an O vacancy near the interface of SiO2 on Si(001) (model 2), 1.4 Å into the amorphous SiO2 from interface 1, total charge 0, reaction: Si-Si + H2O → Si-OH + H-Si by r²SCAN + transition-state theory with a kT/h prefactor (remark: one path at one site in one model; not checked against measurements) → common logarithm of the zero-point-corrected back-reaction rate in s⁻¹ at 125 °C -16.4, common logarithm of the zero-point-corrected back-reaction rate in s⁻¹ at 400 °C -4.2
a-In2O3, In atom (bonded to 5 O; 3.61 Å from the defect) at an O vacancy (charge 0; the missing O was bonded to 3 In; nearest metals In at 1.5 Å, In at 2.0 Å, In at 2.3 Å, In at 3.4 Å and In at 3.6 Å) by r2SCAN meta-GGA (remark: not checked against measurements; a learned potential made the glass; it may ionize in a larger cell; with the core hole its sign may differ) → initial-state In 1s binding energy relative to the average for indium in the defect-free film 0.07 eV, ΔE_B(In 1s, initial state) with respect to the same site in the defect-free cell 0.00 eV
low-density amorphous InGaZnO4 (5.53 g/cm³), In atom (bonded to 5 O; 3.76 Å from the defect) at interstitial H (charge -1; as H on metal; nearest metals Ga at 1.5 Å, Ga at 2.5 Å, Zn at 2.8 Å, Ga at 3.3 Å and Ga at 3.4 Å) by r2SCAN meta-GGA (remark: such values missed their lab check, which had only other elements; a learned potential made the glass; usually not the lowest form at this charge; includes a lasting rearrangement of the glass) → ¹¹⁵In C_Q 166 MHz, quadrupolar asymmetry parameter η_Q 0.76
rutile-phase TiO2 with 1 substitutional Si on the Ti sublattice per 8-formula-unit supercell, coherent epitaxial (101) film on IrO2 substrate, space group P-1, parent rutile axes by r²SCAN+rVV10 (remark: this method missed its lab check; r2SCAN+rVV10 missed a lab check of how strain shifts anatase's soft mode; undoped rutile TiO2 comes out much too soft) → soft-mode frequency (E ∥ a) 167 1/cm, b-axis soft-mode frequency 180 1/cm, frequency of the soft mode polarized along c 122 1/cm, proportion of the ionic dielectric response along a arising from the soft phonon 0.51, soft-mode share of the b-axis lattice permittivity 0.66, proportion of the ionic dielectric response along c arising from the soft phonon 0.41
the aqueous half-reaction [Cu(OH)(H2O)5]⁺ + e⁻ ⇌ [Cu(OH)(H2O)] + 4 H2O by ωB97M-V/SMD//B3LYP-D4 with no outer waters and a literature proton hydration energy (remark: this method missed its lab check; the method's mean absolute error on like measurements is 0.49 V) → standard redox potential (vs. SHE) 0.60 V
decomposition of adsorbed Mo(PF3)6 to adsorbed Mo(PF3)5 and adsorbed PF3 on the Mo(110) surface by harmonic transition-state theory on rev-vdW-DF2 (remark: this method missed its lab check on barriers; only an estimate, as no saddle converged; a reactant or product has no intact minimum; further bonds break past the saddle) → log10(k_f/s⁻¹) at 200 °C 1.8, log10(k_f/s⁻¹) at 300 °C 3.6, log10(k_f/s⁻¹) at 400 °C 4.9, log10 of the reaction probability per gas-surface collision at 300 °C -11.3
gaseous RuF, name: ruthenium monofluoride by ωB97M-V//ωB97X-D3(BJ) (remark: not a one-electron transition, so may not be a spectrum's first strong band) → negative-ion energy change on relaxing from the neutral's geometry -0.05 eV
bare RuAl(110), Br atom (bonded to Si, and to Ru of the surface; one of 2 alike) of intact adsorbed SiBr4, coverage 1.00 per nm² by RPBE ΔSCF on r²SCAN+rVV10 geometries (remark: its lab check passed, but had no case like this; at best metastable, as a reacted form is lower) → Fermi-referenced Br 3d5/2 XPS binding energy calibrated to a single measured peak 70.41 eV
subsurface interstitial O under the Al-terminated Al3Ti(110) surface, the most weakly bound atom of an adsorbed layer of 5.7 O atoms/nm² (4 per cell), with the others left on the surface, most stable site up to 2.15 Å deep by BEEF-vdW on rescaled rev-vdW-DF2 geometries (remark: the same calculation in rev-vdW-DF2 missed its lab check on pure metals; reference state: metastable, as a structure with another adatom moved lies lower) → energy relative to the O adatom 0.36 eV
clean ruthenium (0001) surface, reaction RuO4 → RuO3* + O* at a full inhibitor layer of butanethiol (bound by BuSH → C4H9S* + ½ H2; 5.7 per nm²), simulation cell cross-section 1.57 nm² by r²SCAN+rVV10 (remark: not checked against measurements; from a constrained structure, not a true saddle; the inhibitors move aside, over an unknown barrier; the top may be a constrained point on the way into the layer) → transition-state energy relative to the separated reactants 0.16 eV, ΔE‡ shift of the TS level by the inhibitor (inhibited − uninhibited, best site on each) 5.42 eV
clean copper (111) surface, reaction HfCpCl3 → Hf(C5H5)Cl2* + Cl* (HfCpCl3 = trichloro(cyclopentadienyl)hafnium) at a full inhibitor layer of acetylacetone (enol) (bound by Hacac → C5H7O2* + ½ H2; 2.7 per nm²), less one molecule per cell,, lateral cell area 1.48 nm², under 10 Pa of gas by transition-state theory on rev-vdW-DF2//r²SCAN+rVV10 (remark: not checked against measurements; the inhibitors move aside, over an unknown barrier; with estimated vibrations) → Arrhenius activation energy of the surface reaction starting from the adsorbed state at 250 °C 0.14 eV, lg(k/s⁻¹) for the reaction starting from the adsorbed state, 250 °C 11.8, log10(k_−1/s⁻¹) for the reverse step at 250 °C 11.1, log10 of the gross forward rate per site in s⁻¹ at 250 °C, not corrected for the reverse reaction 3.5
beta-Ga2O3, C_O–C_O, charge -2, at a 3-fold site of O, Ci but nearly C2h symmetry by HSE06 at r²SCAN's lattice → length of the defect's C-C bond 1.573 Å
HCl adsorbed on fluorinated MgO(111), with 13.1 bridging F per nm², undissociated, 1.09 molecules/nm² by ωB97M-V//r²SCAN+rVV10 (remark: not checked against measurements) → binding energy to the surface (negative if bound) -0.12 eV
diamond-cubic Ge, Va_Ge–H_i, N↑ − N↓ equivalent to 1 μB at q = 0 and 0 μB at q = -1 by HISS (remark: the spin is unsure; a lower electronic state was found; such barriers missed their lab check, and real ones can be far lower) → hole capture barrier from Marcus theory (initial charge state -1) 0.04 eV
product complex of the vapor-phase ligand redistribution RuF5 + AlH(CH3)2 → RuHF4 + Al(CH3)2F, multiplicity = 4 by ωB97X-D3(BJ) (ωB97X-V for some structures) → relative entropy at 298 K and 1 bar (vs. separated reactants) -139.5 J/(mol K)
P21/c monoclinic phase of Hf0.5Zr0.5O2 with Lu dopants at 18.8% of cation sites and charge-neutralizing O vacancies at 4.69% of sites, fully relaxed, single Hf13Zr13Lu6O61 SQS by HSE06 hybrid DFT (remark: the monoclinic phase is strongly distorted) → mean static dielectric constant at fixed strain 17.5, lowest principal low-frequency permittivity at constant strain, electronic plus ionic 15.8, intermediate principal static dielectric constant (strain-clamped) 17.7, greatest principal value of the static relative permittivity tensor at zero strain change 19.2
SiH3(NMe2) adsorbed on hydroxylated rutile SnO2(110), with 4.7 terminal OH and 4.7 bridging OH per nm², undissociated, 0.78 molecules/nm² by ωB97M-V//r²SCAN+rVV10 (remark: not checked against measurements; depends on the slab's thickness) → binding energy to the surface (negative if bound) -0.66 eV
gas-phase reaction SiHClBr⁻ → SiClBr⁻ + H by ωB97M-V//ωB97X-D3(BJ) (remark: not checked against measurements) → energy of dissociation at 0 K 3.19 eV
β-Si3N4(0001) slab covered with 6.0 F/nm² and 6.0 NH/nm², etch step (*N)2SiF2 + HF(g) → (*N)SiF3 + *NH (HF breaking the Si-N back bond; once the site has reacted with 1 HF; the site also has a dative bond to *NH2), supercell cross-section 1.50 nm² by HSE06-D3(BJ)//r²SCAN+rVV10 (remark: not checked against measurements; other bonds change too) → ΔE_rxn from isolated reactants to product -1.49 eV, E(product) − E(separated reactants) at the best site found -1.49 eV
Br-terminated Si(111), reaction H2(g) + Br* → H* + HBr(g) (exchange with a surface group; the two bonds swap partners) at a surface Si atom, periodic surface cell, 1.15 nm² by RPBE//r²SCAN+rVV10 (remark: not checked against measurements; a higher saddle may lie on the way) → E_a from the adsorbed state 1.17 eV, transition-state energy relative to the separated reactants 2.39 eV, reverse barrier from the adsorbed products 2.08 eV, energetic span of the reaction path, desorption included (largest rise from any state to a later one) 2.39 eV
aqueous etch step in which H2O cleaves the Si-Si bond of SiH2(OH)-Si(SiH3)2GeH3 (cluster model of SiGe), neat H₂O, direct path not via an adduct, 3 added explicit H₂O by PBE0-D3(BJ)/SMD//B3LYP-D4 (remark: this method missed its lab check) → Gibbs free energy barrier at 25 °C (largest rise from the reactants or any preceding minimum) 72.0 kJ mol⁻¹, per-bond log10 TST rate (rate in s⁻¹) in water alone at T = 25 °C 0.2
gaseous GeMe3(NEt2), name: (diethylamino)trimethylgermane by ωB97M-V//ωB97X-D3(BJ) → change in cation energy upon geometry optimization from the neutral structure -0.48 eV
Mg and Zr co-doped wurtzite Al0.75Sc0.25N (8.33% and 8.33% of cation sites, respectively), zero external stress, random alloy modelled by one Al28Sc12Zr4Mg4N48 SQS, no domain walls by HSE06 hybrid DFT (remark: the same calculation in r2SCAN+rVV10 missed its lab check) → d33 30.0 pm/V, d31 -10.7 pm/V, d15 -2.4 pm/V, effective thin-film piezoelectric constant d33,f, clamped in plane, along c 14.88 pm/V
reaction Ta(N(CH3)2)* → Ta(CH3NCH2)* + H* on N-terminated ε-TaN(10-11) by harmonic transition-state theory on optB88-vdW//rev-vdW-DF2 (remark: the same calculation in rev-vdW-DF2 missed its lab check on barriers; the barrier may be too low, as DFT didn't follow the whole path) → log10(k_f/s⁻¹) at 200 °C 7.9, log10(k_f/s⁻¹) at 300 °C 8.7, log10(k_f/s⁻¹) at 400 °C 9.3, common logarithm of the rate constant of the back reaction in s⁻¹ per site, at 300 °C and unit coverages 0.0
the reaction Ti(N(CH3)2)2N* → Ti(N(CH3)2)2* + N* on N/Ti-terminated TiN(100) by harmonic transition-state theory on rev-vdW-DF2 (remark: this method missed its lab check on barriers; the program warned about an electronic state) → log10(k_f/s⁻¹) at 200 °C -19.4, log10(k_f/s⁻¹) at 300 °C -13.7, log10(k_f/s⁻¹) at 400 °C -9.7, common logarithm of the rate constant of the back reaction in s⁻¹ per site, at 300 °C and unit coverages 10.8
trigonal Ta2N in P-31m, solute Mo atoms, chemical-potential range limited by precipitation of the pure elements or by vacancies forming spontaneously, without other compounds as competing phases by RPBE on r²SCAN geometries (remark: the same calculation in r2SCAN missed its lab check) → equilibrium activation energy Q for diffusion via Ta vacancies in the Ta-rich limit, measured from its lowest-energy site 5.45 eV, activation energy for Ta-vacancy-mediated diffusion at equilibrium under N-rich conditions, referenced to the most stable site 4.28 eV
gas-phase reaction BaCl2⁻ → BaCl⁻ + Cl by ωB97M-V//ωB97X-D3(BJ) (remark: not checked against measurements) → energy of dissociation at 0 K 4.92 eV
tetragonal CuAl2 in I4/mcm, Ti_Al center, structure: θ phase, supercell size: 96 sites by r2SCAN meta-GGA (remark: not checked against measurements) → site preference energy (by which it's more stable than Ti on Cu's site, in the Al-rich limit) 1.25 eV
amorphous 4:1:1 indium-gallium-zinc oxide, In atom (bonded to 6 O at 2.15 to 2.30 Å), melt-quench model no. 1, without defects by LAK on r²SCAN geometries (remark: such values missed their lab check, which had only other elements; a learned potential made the glass) → ¹¹⁵In C_Q 158 MHz
gas-phase ion-pair formation e⁻ + Mo(OEt) → Mo⁺ + OEt⁻ + e⁻ by B2GP-PLYP-D3(BJ)//ωB97X-D3(BJ) (remark: not checked against measurements) → thermodynamic threshold (T = 0 K) 8.51 eV
amorphous InGaO_x (In/Ga = 1/2), O atom (bonded to 4 Ga; 2.42 Å from the defect) at interstitial H (charge -1; as H on metal; nearest metals Ga at 1.5 Å, Ga at 2.1 Å, In at 2.8 Å, Ga at 2.8 Å and In at 2.9 Å) by r2SCAN meta-GGA (remark: not checked against measurements; a learned potential made the glass; usually not the lowest form at this charge; without the cell's charged background, about 0.2 eV higher per unit of positive charge; with the core hole its sign may differ) → initial-state O 1s binding energy relative to the average for oxygen in the defect-free film -0.23 eV, ΔE_B(O 1s, initial state) with respect to the same site in the defect-free cell -0.18 eV
amorphous In-Ga-Zn oxide (In:Ga:Zn = 1:1:2), Zn atom (neighbours O at 1.87, 1.89 and 1.90 Å; nearest metal Zn at 2.70 Å; 2.41 Å from the defect) at an O vacancy (charge +2; the missing O was bonded to 1 In, 1 Ga and 2 Zn; nearest metals Zn at 2.4 Å, In at 2.4 Å, Zn at 2.6 Å, Ga at 2.8 Å and Ga at 3.6 Å) by LAK on r²SCAN geometries (remark: such values missed their lab check; a learned potential made the glass; includes a lasting rearrangement of the glass) → C_Q(⁶⁷Zn) 53.1 MHz, quadrupolar asymmetry parameter η_Q 0.25